Simulation summary

[DFT (r2SCAN)] Fe2CaO4 (P2/m): volume per atom = 12.1 Å³ per atom
[optB86b-vdW] PbPdF4 (I4/mcm): net spin moment = 0.00 μB/atom
[DFT (r2SCAN)] Cd3Sc (Pm-3m): density ρ = 7.42 g/cm3, cohesive energy E_c = 2.03 eV per atom, density of states at the Fermi energy = 0.88 per eV per atom
[r2SCAN+U] MnAgKCl6 (I-4): net spin moment = 0.00 μB/atom
[DFT (r2SCAN)] SnRh2Pa2 (P4/mbm): density ρ = 12.42 g/cm3, cohesive energy E_c = 6.23 eV per atom, density of states at the Fermi energy = 0.695 per eV per atom
[DFT (PBE)] Ni2B7P11 (Imm2): density ρ = 3.56 g/cm3, decomposition energy (negative if stable) = 32 meV atom⁻¹, cohesive energy E_c = 4.97 eV per atom, density of states at the Fermi energy = 0.11 per eV per atom
[hybrid DFT (HSE06)] RuMnO4 (I41md): calculated E_g = 1.24 eV
[PBE+U] FeMnO3 (C2): calculated E_g = 1.04 eV
[DFT (r2SCAN)] MoTiC2 (P63/mmc), no spin: modulus of elasticity in shear = 220 GPa, elastic modulus (E) = 535 GPa
[DFT (r2SCAN)] Cs2ThBr6 (Fm-3m): net spin moment = 0.00 μB/atom
[DFT (PBE)] Pt3Zn2O8 (R-3m): density ρ = 8.93 g/cm3, decomposition energy (negative if stable) = 71 meV atom⁻¹, cohesive energy E_c = 4.07 eV per atom
[r2SCAN+rVV10] CdCl2 (P63mc): net spin moment = 0.00 μB/atom